Computed values

Task: estimate the PET-OMAD-S (machine-learned potential) result for Ta3Nb3P2N4 [P1].
Answer: enthalpy of formation -0.94 eV/atom

Task: estimate the MACE-MPA-0 (machine-learned potential) result for GeBiSbTe₄ [C2/m, monoclinic] (remark: doubtful: it includes the strain energy of another functional's geometry).
Answer: enthalpy of formation -0.18 eV/atom

Q: What does r2SCAN meta-GGA give for an ultrathin sheet of CdTiBr<sub>3</sub>Cl<sub>3</sub> (remark: doubtful: it includes the strain energy of another functional's geometry)?
A: The enthalpy of formation is -1.48 eV/atom.

Q: What does MACE-MPA-0 (machine-learned potential) give for Ni<sub>7</sub>Si<sub>4</sub> [No. 187]?
A: The enthalpy of formation is -0.47 eV/atom.

Task: estimate the DFT (PBEsol) result for BaSrZrPbO<sub>6</sub> [No. 131].
Answer: enthalpy of formation -2.58 eV/atom

Q: What does DFT (PBEsol) give for LiZnPSe<sub>4</sub> [No. 82]?
A: The enthalpy of formation is -0.48 eV/atom.

Q: What does DFT-LDA give for an ultrathin sheet of ordered InSe<sub>0.5</sub>S<sub>0.5</sub> [No. 160] (1L) (remark: doubtful: it includes the strain energy of another functional's geometry)?
A: The enthalpy of formation is -0.49 eV/atom.

Task: estimate the DFT (PBE) result for Al<sub>2</sub>NP [No. 156].
Answer: enthalpy of formation -0.65 eV/atom

Q: What does r²SCAN+D3(BJ) give for an ultrathin sheet of BiSb<sub>5</sub>Te<sub>9</sub> [No. 8] (1L)?
A: The enthalpy of formation is -0.09 eV/atom.

Q: What does DFT (PBE) give for YInO<sub>3</sub> [No. 12]?
A: The enthalpy of formation is -2.50 eV/atom.

Task: estimate the SevenNet-l3i5 (machine-learned potential) result for Sn<sub>2</sub>ZnO<sub>3</sub> [No. 11] (remark: doubtful: it includes the strain energy of another functional's geometry).
Answer: enthalpy of formation -1.20 eV/atom

Q: What does SevenNet-l3i5 (machine-learned potential) give for Ca3GaAl2Sb [Imm2]?
A: The enthalpy of formation is -0.49 eV/atom.

Q: What does r2SCAN meta-GGA give for an ultrathin sheet of ReAg<sub>2</sub>Cl<sub>6</sub> [No. 148] (1L) (remark: doubtful: it includes the strain energy of another functional's geometry)?
A: The enthalpy of formation is -0.74 eV/atom.

Q: What does r2SCAN meta-GGA give for Sb<sub>2</sub>SeSI<sub>2</sub> [No. 31] (remark: doubtful: it includes the strain energy of another functional's geometry)?
A: The enthalpy of formation is -0.42 eV/atom.

Task: estimate the PW91 result for In<sub>2</sub>GaAl<sub>3</sub>P<sub>6</sub> [No. 8] (remark: doubtful: it includes the strain energy of another functional's geometry).
Answer: enthalpy of formation -0.48 eV/atom

Q: What does DFT (PBEsol) give for LiHg<sub>3</sub> [No. 194]?
A: The enthalpy of formation is -0.27 eV/atom.
In experiments on it, the formation enthalpy is -113 kJ/mol.

Q: What does PBE+D3(BJ) give for ordered InTe<sub>0.5</sub>Se<sub>0.5</sub> [No. 8]?
A: The enthalpy of formation is -0.36 eV/atom.

Q: What does PET-OMat-S (machine-learned potential) give for ordered W<sub>0.5</sub>Mo<sub>0.5</sub> [No. 74]?
A: The enthalpy of formation is -0.01 eV/atom.

Task: estimate the r2SCAN meta-GGA result for Cd<sub>8</sub>Zn<sub>4</sub>SeS<sub>7</sub>Te<sub>4</sub> [No. 1].
Answer: enthalpy of formation -0.72 eV/atom

Task: estimate the DFT-LDA result for an ultrathin sheet of 3R-WS<sub>2</sub> (1L) (remark: doubtful: it includes the strain energy of another functional's geometry).
Answer: enthalpy of formation -0.99 eV/atom

Task: estimate the r²SCAN+D4 result for Ga2NAs [P3m1] (remark: doubtful: it includes the strain energy of another functional's geometry).
Answer: enthalpy of formation -0.20 eV/atom

Q: What does optB88-vdW give for ordered Mg<sub>0.5</sub>Zn<sub>0.5</sub>O [No. 26] (remark: doubtful: it includes the strain energy of another functional's geometry)?
A: The enthalpy of formation is -2.36 eV/atom.

Task: estimate the DFT (PBE) result for alpha-quartz GeO2 [P3121].
Answer: enthalpy of formation -1.57 eV/atom
In experiments on it, the formation enthalpy is -558.35 kJ/mol (hexagonal, 298 K).

Q: What does MACE-MPA-0 (machine-learned potential) give for SnSe<sub>2</sub> [No. 180] (remark: doubtful: it relaxed to a cell whose proportions differ from the given one's by over 8%)?
A: The enthalpy of formation is -0.17 eV/atom.
Experiment gives SnSe2 (P-3m1) a formation enthalpy of -121.34 kJ/mol.

Q: What does r2SCAN meta-GGA give for Pb<sub>4</sub>TeS<sub>2</sub>Se [No. 47]?
A: The enthalpy of formation is -0.59 eV/atom.

Q: What does PBE+D3 give for BiAsF<sub>10</sub> [No. 83] (remark: doubtful: it includes the strain energy of another functional's geometry)?
A: The enthalpy of formation is -1.86 eV/atom.

Task: estimate the optB88-vdW result for an ultrathin sheet of SnBiSbTe<sub>4</sub> [No. 160] (1L) (remark: doubtful: it includes the strain energy of another functional's geometry).
Answer: enthalpy of formation -0.16 eV/atom

Q: What does WC give for TiTaGe<sub>2</sub>Si<sub>2</sub> [No. 5] (remark: doubtful: it includes the strain energy of another functional's geometry)?
A: The enthalpy of formation is -0.46 eV/atom.

Task: estimate the DFT (PBE) result for InAlPSb [No. 156].
Answer: enthalpy of formation -0.15 eV/atom

Q: What does WC give for TiAlGa<sub>2</sub>O<sub>6</sub> [No. 146] (remark: doubtful: it includes the strain energy of another functional's geometry)?
A: The enthalpy of formation is -2.38 eV/atom.

Q: What does MACE-MPA-0 (machine-learned potential) give for TaWMo<sub>2</sub>P<sub>4</sub> [No. 38]?
A: The enthalpy of formation is -0.64 eV/atom.

Q: What does DFT (PBE) give for MgZnF4 [P-421m]?
A: The enthalpy of formation is -2.92 eV/atom.